First-principles data

## Ca4Se3 [#166]
r2SCAN+D3(BJ) results
formation enthalpy: -1.97 eV/atom

## Ti13Fe3 [Amm2]
DFT-r2SCAN results
remark: doubtful: it includes the strain energy of another functional's geometry
formation enthalpy: 0.03 eV/atom

## HfZrTi4Mo2C6 [Pm]
DFT-HSE06 results
formation enthalpy: -0.64 eV/atom

## KLiSn4Cl10 [I422]
r2SCAN+rVV10 results
remark: doubtful: it includes the strain energy of another functional's geometry
formation enthalpy: -1.40 eV/atom

## MnNaSb2 [#129]
DFT (LDA) results
remark: doubtful: it relaxed to a cell whose proportions differ from the given one's by over 8%
formation enthalpy: 0.01 eV/atom

## Sb2AsTe [#166]
RPA@r2SCAN results
formation enthalpy: 0.08 eV/atom

## Sn3GeSi10 [#160]
DFT-r2SCAN results
formation enthalpy: 0.12 eV/atom

## Zn6HgTe7 [#160]
MACE-MPA-0 (machine-learned potential) results
formation enthalpy: -0.44 eV/atom

## Bi2Ag2CuFr3 [#2], P-1 configuration, 33% heteroatomic pairs
DFT-r2SCAN results
remark: doubtful: it includes the strain energy of another functional's geometry
formation enthalpy: -0.24 eV/atom

## Al4MgY [#216]
DFT-HSE06 results
remark: doubtful: it includes the strain energy of another functional's geometry
formation enthalpy: -0.28 eV/atom

## HgCd3SeS3 [#46]
DFT-HSE06 results
formation enthalpy: -0.61 eV/atom

## Sn3In6Te11Se [Cm]
DFT (LDA) results
remark: doubtful: it includes the strain energy of another functional's geometry
formation enthalpy: -0.28 eV/atom

## Cs3SO4Br [#215]
r2SCAN+rVV10 results
formation enthalpy: -1.94 eV/atom

## Ge7S2SeTe4 [#160]
DFT-r2SCAN results
formation enthalpy: -0.06 eV/atom

## Zr2Ir2Zn [P4/mbm]
DFT-r2SCAN results
formation enthalpy: -0.70 eV/atom

## HgMgCa2As4 [#119]
DFT-r2SCAN results
formation enthalpy: -0.74 eV/atom